First-principles data

* reaction WO2Cl2(g) + 2 H2(g) + 2/3 NH3(g) → W(s) + 1/3 N2(g) + 2 HCl(g) + 2 H2O(g): rev-vdW-DF2 (remark: this method missed its lab check, putting depositions too far uphill) ZPE-uncorrected reaction energy (electronic energies only) 1.35 eV, Gibbs free energy of reaction at 200 °C and 1 bar partial pressure of each gas 1.00 eV, Gibbs free energy of reaction at 300 °C and 1 bar partial pressure of each gas 0.89 eV, Gibbs free energy of reaction at 400 °C and 1 bar partial pressure of each gas 0.79 eV
* MgAl2O4 in Fd-3m, spinel structure, in tension along [110], other stresses relaxed: r2SCAN (remark: past the first instability in r2SCAN) minimum phonon frequency over q-points commensurate with a small supercell at a tensile strain of 17.5% (excluding acoustic modes at Γ, imaginary given as negative) -3.99 THz, minimum phonon frequency over q-points commensurate with a small supercell at a tensile strain of 27.5% (excluding acoustic modes at Γ, imaginary given as negative) -8.68 THz
* amorphous oxide with a metal composition of In:Ga:Zn = 1:1:2, In atom (neighbours O at 2.09, 2.16, 2.16, 2.31 and 2.57 Å; nearest metal Ga at 3.18 Å; 2.05 Å from the defect) with the most spin in its sphere at an O vacancy with one H 3.6 Å away (charge 0; as H on metal; the missing O was bonded to 1 In, 1 Ga and 2 Zn; the metals nearest to the vacant site are In at 2.0 Å, In at 2.0 Å, Zn at 2.1 Å, Ga at 2.6 Å and Zn at 3.3 Å): r2SCAN (remark: not checked against measurements; a learned potential made the glass; it may ionize in a larger cell; this method's Ga and In couplings were 30 to 70% too small in two measured radicals; the isotropic part lacks core polarization; this form is never the stable one in HSE06) ¹¹⁵In hyperfine tensor average (Axx + Ayy + Azz)/3 1971 MHz, smallest-magnitude principal value of the ¹¹⁵In hyperfine tensor 1923 MHz, A_mid(¹¹⁵In) (hyperfine principal value of intermediate magnitude) 1928 MHz, ¹¹⁵In A-tensor principal value (largest by absolute value) 2063 MHz
* alpha-quartz GeO₂ in P3₁21, #152, vacant O site adjacent to Ge-site P (VO–PGe), charge -1, C1 symmetry, local vibrational mode: the highest of 7, mainly a stretch of O-P: RPBE at r2SCAN's lattice (remark: its lab check passed, but had no case like this) harmonic wavenumber 1167 cm⁻¹
* reaction Rh(Me-amd)(CO)2* → Rh(CO)2* + Me-amd* on Rh(111) precovered with 23.5 B per nm², 1.57 nm² cell, Me-amd: N,N'-dimethylacetamidinate: harmonic transition-state theory on rev-vdW-DF2 (remark: this method missed its lab check on clean surfaces' barriers; the surface itself rearranges; an adsorbed state may be short-lived; the layer has a lower arrangement that the search missed; the search may have missed a lower arrangement of the layer; DFT didn't follow the whole path; may be too fast, as any rise to the separated fragments isn't counted) base-10 logarithm of the forward reaction rate constant in s⁻¹ at 200 °C 8.0, base-10 logarithm of the forward reaction rate constant in s⁻¹ at 300 °C 9.0, base-10 logarithm of the forward reaction rate constant in s⁻¹ at 400 °C 9.8
* reaction Hf(CH3O)(MeCp)* → Hf(MeCp)* + CH3O* on Si-terminated HfSi(210) (axes b < c < a): optB88-vdW//rev-vdW-DF2 (remark: this method puts whole depositions too far uphill) reaction energy for separately adsorbed reactants and products 1.05 eV
* bixbyite In2O3 in Ia-3, vacancy of In next to a vacancy of O, on the In site with 6 O neighbours at a mean 2.19 Å, net spin 2 μB at charge +3 and 1 μB at charge +2: r2SCAN (remark: the same atoms are lower as another defect; one charge would lose its carrier to a band; the host also self-traps holes; such energies were too low in their lab check) vertical optical transition energy for hole ionization at q = +3 0.44 eV
* gaseous MoCl5(thf), name: pentachloro(tetrahydrofuran)molybdenum: ωB97M-V//ωB97X-D3(BJ) energy change of the cation on relaxation from the neutral geometry -0.18 eV, change in anion energy upon geometry optimization from the neutral structure -0.32 eV
* baddeleyite (ZrO₂), Zr-site Sn (SnZr), charge -1, spin 1/2, about C1 symmetry, nucleus: O with 2 Zr at 2.01 to 2.12 Å and 1 Sn at 2.07 Å, 2.07 Å from the atom with the most spin: HSE06 (remark: this charge is never the stable one) p contribution to the site's PAW-sphere spin magnetisation 0.045 electrons
* hexagonal SiC in P6₃mc, #186, Si-site C at the Si-core 90° partial (Shockley type, basal plane), 4H polytype, Burgers vector 1/3⟨1-100⟩, line along ⟨11-20⟩, glide plane (0001), core structure: glide set, with the double-period reconstruction, one defect per 12.3 Å of line: r2SCAN (remark: not checked against measurements) core-site defect level (+2/0) above bulk Ev 0.59 eV
* reaction Ir(MeCp)(chd)* + O* → Ir(chd)* + cyclo[C(CH3)(O)CHCHCHCH]* on Ir(211), chd: 1,3-cyclohexadiene: harmonic transition-state theory on r2SCAN+rVV10//rev-vdW-DF2 (remark: the same calculation in rev-vdW-DF2 missed its lab check on barriers; an adsorbate's ring lies on the surface, and has nearly left its metal; the saddle is only one stage's, and another may be higher; a much lower path may exist; DFT didn't follow the whole path) base-10 logarithm of the per-site forward rate constant in s⁻¹ at 200 °C and unit coverages -31.9, base-10 logarithm of the per-site forward rate constant in s⁻¹ at 300 °C and unit coverages -23.9, base-10 logarithm of the per-site forward rate constant in s⁻¹ at 400 °C and unit coverages -18.3
* anatase TiO₂, Ti-site Sn (SnTi), net spin 1 μB at charge +1 and 0 μB at charge 0: r2SCAN (remark: one charge would lose its carrier to a band; from an extrapolated curve; such values missed their lab check) Franck–Condon energy EFC in final charge state +1, from the ground-state geometry of initial charge state 0 0.77 eV, Huang–Rhys factor on the q = +1 potential energy surface, starting from the q = 0 structure 20